gaseous nitrosyl fluoride (FNO), O atom (bonded to N), isolated molecular species; r2SCAN+rVV10; interatomic distance between bonded O and N atoms: 1.13 Å
clean α-Al₂O₃(0001) surface, surface O atom (bonded to N of the adsorbate; 2.3 Å above the adsorbate-free surface's top heavy atom) beside reacted NF3 (split into NO (with O from the slab, with no bond to the surface) and 3 × F (on Al)), θ = 0.73 nm⁻²; r2SCAN+rVV10 (remark: other products may be lower); surface–adsorbate O–N bond length: 1.09 Å